First-principles data

* Sc2CO [R-3m, No. 166]: HSE06, on the structure from r2SCAN, of the electrons alone, at long wavelengths Δn (HSE06) 0.128, index of refraction calculated with HSE06 2.507
* CaLaMg2 [Fm-3m]: r²SCAN net magnetic moment μ 0.0 μB per atom
* ordered Zr0.5Ti0.5N [R-3m, No. 166]: linear response in PBEsol λ_ep 0.70
* 1T-TiLiS2: GGA-PBE density ρ 3.10 g/cm³, energy relative to competing phases -22 meV atom⁻¹, cohesion energy 4.70 eV per atom, Fermi-level density of states 0.55 per eV per atom
* SrHgPb [P63/mmc]: r²SCAN solar absorptance α_s (flat surface) 40 %, plasmonic FOM (−Re ε/Im ε) at 300 nm 0.28, optical reflectivity at a wavelength of 300 nm 39 %, luminous transmittance in daylight (10 nm film) 24 %, reflectance difference between polarizations at 300 nm 37 points, plasma frequency anisotropy ω_p,mid/ω_p,max along the principal axes 1
* Pt3Nb [Pmmn, No. 59]: r2SCAN, from the Fermi surface directionally averaged Drude plasma energy 3.74 eV
* H3O5LiSe [P1, No. 1]: r²SCAN high-frequency dielectric constant ε_∞ 2.35, wavenumber of the lowest optical phonon at the Γ point 95 cm^-1, frequency of the highest optical mode at the Γ point (LO–TO splitting included) 2966 cm^-1
* LiAs2PO7 [P2_1, No. 4]: r²SCAN ΔH_f -1.8 eV per atom